Calculated properties

Q: What does AM05 give for Zr4CuAl (P4/mmm) (remark: doubtful: it includes the strain energy of another functional's geometry)?
A: The heat of formation is -0.19 eV/atom.

Q: What does hybrid DFT (HSE06) give for Al5InP2As4 (No. 156) (remark: doubtful: it includes the strain energy of another functional's geometry)?
A: The heat of formation is -0.59 eV/atom.

Task: estimate the PET-OMat-S (machine-learned potential) result for W2MoCrN4 (No. 189).
Answer: heat of formation -0.37 eV/atom

Task: estimate the DFT (r2SCAN) result for ScRuAl5 (No. 123).
Answer: heat of formation -0.57 eV/atom

Task: estimate the rev-vdW-DF2 result for Al2Ga2Se3Te3 (P2/m).
Answer: heat of formation -0.42 eV/atom

Q: What does DFT (r2SCAN) give for Ta2Si (No. 140)?
A: The heat of formation is -0.60 eV/atom.
Experiment gives it a formation enthalpy of -125.5 kJ/mol (298 K).

Q: What does WC give for Pd7In (I4/mmm) (remark: doubtful: it includes the strain energy of another functional's geometry)?
A: The heat of formation is -0.21 eV/atom.

Q: What does DFT-PBEsol give for Y2N (No. 186)?
A: The heat of formation is -1.20 eV/atom.

Task: estimate the DFT (r2SCAN) result for CaPAsO6 (No. 149).
Answer: heat of formation -2.26 eV/atom

Task: estimate the MACE-MPA-0 (machine-learned potential) result for KBiTi2O6 (R3).
Answer: heat of formation -2.56 eV/atom

Q: What does DFT-PBEsol give for ScAgLi2 (No. 225)?
A: The heat of formation is 0.04 eV/atom.

Q: What does hybrid DFT (HSE06) give for Sc3Pd4Zn2 (No. 12)?
A: The heat of formation is -0.90 eV/atom.

Q: What does PET-MAD-S 1.6 (machine-learned potential) give for Ti2Si2MoC5 (No. 156) (ordered, space group P3m1, 12% unlike pairs)?
A: The heat of formation is -0.09 eV/atom.

Task: estimate the PET-OMAD-S (machine-learned potential) result for BaZnAlGa2 (No. 44).
Answer: heat of formation -0.37 eV/atom

Task: estimate the DFT-PBEsol result for TiVCr2N4 (No. 25) (remark: doubtful).
Answer: heat of formation -1.08 eV/atom

Task: estimate the DFT (r2SCAN) result for V3Pt (No. 221).
Answer: heat of formation -0.27 eV/atom